| formula | symmetry | case | theory | result |
|---|---|---|---|---|
| orthorhombic ordered Mg0.5Hg0.5Se | Pmn2_1, #31 | mobile electrons | HSE06+SOC | 300 K Seebeck coefficient when doped to 1e+18 carriers per cubic centimeter -244 μV K⁻¹; 300 K Seebeck coefficient when doped to 1e+19 carriers per cubic centimeter -87 μV K⁻¹; 300 K Seebeck coefficient when doped to 1e+20 carriers per cubic centimeter -24 μV K⁻¹ |
| rhombohedral ZnAlSbTe | R3m, #160 | - | r2SCAN+rVV10 | upper limit of the phonon spectrum 342 cm-1; maximum ωLO(Γ) 337 cm-1; average phonon frequency ⟨ω⟩ 164 cm-1; first-moment Debye temperature 315 K; max. phononic bandgap width 80 cm-1; zero-point energy (ZPE) 30.5 meV per atom |